Calculated properties

polar o-phase ZrO$_2$ with Ge replacing 12.5% of the cations plane by plane, in adjacent cation planes normal to its a axis, uniform P → −P switching, O through the cation planes via Pbcm, unstressed Zr$_{28}$Ge$_4$O$_{64}$ cell / DFT (LDA) (remark: not checked against measurements) / switching barrier: 154.2 meV per formula unit / energy of the reversed state relative to the start, with the dopants left in place: 3.2 meV per formula unit / spontaneous polarization (half the charge switched along c): 83.4 μC/cm²
wurtzite AlN alloyed with Sc at 37.5% of the cation sites, no applied stress, one quasirandom Al$_{30}$Sc$_{18}$N$_{48}$ supercell, single-domain homogeneous reversal by way of the h-BN-type structure / r²SCAN+rVV10 (remark: not checked against measurements; probably an upper bound) / switching barrier: 63.3 meV per formula unit
polar orthorhombic (Pca21) ZrO$_2$ with Al on 6.25% of the cation sites and compensating vacancies on 1.56% of the O sites, (001) film under -1% biaxial strain, one quasirandom Zr$_{30}$Al$_2$O$_{63}$ supercell, lowest of the unconstrained polarization-reversal paths found, 32 f.u. reversed / DFT-r2SCAN (remark: not checked against measurements) / switching barrier: 41.9 meV per formula unit
polar orthorhombic (Pca21) HfO2 with Ni on 9.38% of the cation sites and compensating vacancies on 4.69% of the O sites, stress-free, one quasi-random Hf29Ni3O61 cell, uniform polarization reversal through the tetragonal structure / HSE06 on r²SCAN+rVV10 geometries (remark: not checked against measurements; probably an upper bound; an electronic state is unsure) / switching barrier: 36.9 meV per formula unit